compound	case	theory	remark	O 1s binding energy shift without final-state effects, relative to the O average in the defect-free film [eV]	initial-state chemical shift of the O 1s XPS binding energy from the same atom's defect-free value [eV]
glassy InGaZnO4	O atom (bonded to 1 In, 1 Ga and 2 Zn; 3.19 Å from the defect) at interstitial H (charge -1; as a hydroxyl; nearest metals Ga at 2.4 Å, Ga at 2.5 Å, Zn at 2.8 Å, Ga at 2.9 Å and Ga at 3.1 Å)	DFT-r2SCAN	not checked against measurements; a learned potential made the glass; metals trap two of the electrons, and in HSE06 such forms are almost never as stable as charge +1; without the cell's charged background, about 0.2 eV higher per unit of positive charge; with the core hole its sign may differ	0.05	0.09